{"formula": "CoPt4", "sg": "R-3m", "xc": "r²SCAN", "formation energy [eV per atom]": -0.07}
{"formula": "CaGa2As2O7", "sg": "R32", "xc": "HSE", "formation energy [eV per atom]": -1.89}
{"formula": "ScAu3O6", "sg": "P-1", "xc": "r²SCAN", "formation energy [eV per atom]": -1.10}
{"formula": "BeZnCuGaS4", "sg": "I-4", "xc": "PET-MAD-S 1.6+D3(BJ) (machine-learned potential)", "formation energy [eV per atom]": -0.98}
{"formula": "Au8Al", "sg": "I4/mmm", "xc": "r2SCAN+SOC", "formation energy [eV per atom]": -0.10}
{"formula": "BaIn2Po4", "sg": "I422", "xc": "GGA-PBEsol", "formation energy [eV per atom]": -0.56}
{"formula": "Bi2SbGaTe6", "sg": "Pm", "xc": "GGA-PBEsol", "remark": "doubtful: it includes the strain energy of another functional's geometry", "formation energy [eV per atom]": -0.15}
{"formula": "BaMgSe2O8", "sg": "R-3", "xc": "HSE", "formation energy [eV per atom]": -1.62}
{"formula": "ordered Pt2ZnIn0.5Ga0.5", "sg": "Amm2", "xc": "r²SCAN", "formation energy [eV per atom]": -0.55}
{"formula": "Mg3AuZn8", "sg": "R3m", "xc": "r²SCAN", "formation energy [eV per atom]": -0.15}
{"formula": "LaPtAs", "sg": "P-6m2", "xc": "GGA-PBEsol", "formation energy [eV per atom]": -1.31}
{"formula": "HfNiGe2", "sg": "Pmn21", "xc": "LDA", "remark": "doubtful: it includes the strain energy of another functional's geometry", "formation energy [eV per atom]": -0.43}
{"formula": "PbCdSnS3", "sg": "P3m1", "xc": "r2SCAN+rVV10", "formation energy [eV per atom]": -0.66}
{"formula": "FeCo2Pt5Ni2", "sg": "P4/mmm", "xc": "BEEF-vdW", "remark": "doubtful: it includes the strain energy of another functional's geometry", "formation energy [eV per atom]": -0.09}
{"formula": "MnZn12", "sg": "Im-3", "xc": "MACE-MPA-0 (machine-learned potential)", "formation energy [eV per atom]": 0.03}
{"formula": "Ti3Ir2CuGaAl2", "sg": "Amm2", "xc": "GGA-PBEsol", "formation energy [eV per atom]": -0.70}